Calculated properties

Calculations on Si on W's site in 2H-WS2 (P63/mmc) with HSE06 yield a (0/-) charge transition level above the VBM of 0.31 eV. With r2SCAN with HSE06 band edges, we obtain for Se on O's site in HfZrO4 (P21) (an ordered alloy, on the 2a site with 2 Zr + 1 Hf + 1 O neighbours at a mean 2.21 Å) (remark: an unsure finite-size correction; the host's gap may be too narrow) a (4+/2+) charge transition level above the VBM of 1.27 eV and a (4+/2+) charge transition level below the CBM of 4.43 eV. Calculations on F on O's site next to La on Al's site in alpha-Al2O3 (R-3c) (in its lowest form at each charge) with DD-r2SCAN (remark: its two charges lie on unlike sites or axes; not checked against measurements) yield a (+/-) charge transition level above the VBM of 8.24 eV, a pressure dependence of the (+1/-1) level above E<sub>V</sub>, d(E<sub>T</sub> − E<sub>V</sub>)/dP of 8 meV/GPa and a pressure derivative of the (+1/-1) level depth below the conduction-band minimum of 42 meV/GPa. With HSE06, we obtain for the Hf<sub>Si</sub>–Hf<sub>Si</sub> pair in alpha-quartz silica (P3<sub>2</sub>21) (most stable geometry for each charge state) (remark: the pair may not be bound; not checked against measurements) a (+/0) charge transition level above the VBM of 0.45 eV. With HSE06, we obtain for Te on Si's site next to Te on Si's site in diamond cubic Si (Fd-3m) (in its lowest form at each charge) a (2+/+) charge transition level above the VBM of 0.81 eV, a pressure dependence of the (+2/+1) level above E<sub>V</sub>, d(E<sub>T</sub> − E<sub>V</sub>)/dP of -11 meV/GPa and a pressure derivative of the (+2/+1) level depth below the conduction-band minimum of -7 meV/GPa. Calculations on the V<sub>O</sub>–N<sub>O</sub> pair in m-hafnium oxide (at O sites with 4 Hf neighbors (average 2.20 Å) and 3 Hf neighbors (average 2.08 Å), spin moment 0 μB in the +1 charge state and 1 μB in the 0 charge state) with r2SCAN (remark: this method missed its lab check) yield a (+/0) charge transition level above the VBM of 3.25 eV and a (+/0) charge transition level below the CBM of 1.33 eV. With HSE06, we obtain for isolated S adatom on an unsupported 1T-PtSe<sub>2</sub> monolayer (remark: the carrier is lower when delocalised; such values missed their lab check) a (0/-) charge transition level above the VBM of 2.38 eV, a (0/-) charge transition level below the CBM of -0.40 eV and a (0/-1) transition level referenced to vacuum of -3.76 eV. Calculations on NH<sub>3</sub>_Se defect in free-standing single-layer 2H-WSe<sub>2</sub> with dielectric-dependent range-separated hybrid r2SCAN (remark: the same atoms are lower as another defect; such values missed their lab check) yield a (+/0) charge transition level above the VBM of 0.83 eV, a (+/0) charge transition level below the CBM of 1.74 eV, a (+1/0) transition level referenced to vacuum of -4.93 eV, a (0/-) charge transition level above the VBM of 2.09 eV, a (0/-) charge transition level below the CBM of 0.48 eV and a (0/-1) transition level referenced to vacuum of -3.67 eV. Calculations on a Ta<sub>Sb</sub> center in stibnite antimony trisulfide (Pnma) (4c site, 5-fold coordinated by sulfur, average site–S distance 2.70 Å) with G₀W₀@r2SCAN + r2SCAN+rVV10 relaxation energies (remark: a lower state may be missing; spin-orbit coupling matters here, and is left out; less sure for a partly filled d or f shell; not converged with the cell's size; not checked against measurements) yield a (2+/+) charge transition level above the VBM of 1.47 eV. With HSE06, we obtain for the B<sub>Si</sub>–Al<sub>Si</sub> pair in 4H-silicon carbide (P6<sub>3</sub>mc) (most stable geometry for each charge state) (remark: not checked against measurements) a (0/-) charge transition level above the VBM of 0.45 eV, a pressure dependence of the (0/-1) level above E<sub>V</sub>, d(E<sub>T</sub> − E<sub>V</sub>)/dP of 1 meV/GPa and a pressure derivative of the (0/-1) level depth below the conduction-band minimum of 1 meV/GPa. Calculations on the H<sub>i</sub>–V<sub>Ge</sub> pair in germanium-I (most stable geometry for each charge state) with DD-r2SCAN (remark: the spin is unsure) yield a (0/-) charge transition level above the VBM of 0.13 eV, a pressure dependence of the (0/-1) level above E<sub>V</sub>, d(E<sub>T</sub> − E<sub>V</sub>)/dP of 0 meV/GPa and a pressure derivative of the (0/-1) level depth below the conduction-band minimum of 48 meV/GPa. Calculations on a Ni<sub>Mo</sub> center in 2H-molybdenum diselenide (P6<sub>3</sub>/mmc) with HSE06 (remark: less sure for a partly filled d or f shell; this method missed its lab check) yield a (0/-) charge transition level above the VBM of 0.58 eV and a (0/-) charge transition level below the CBM of 0.83 eV.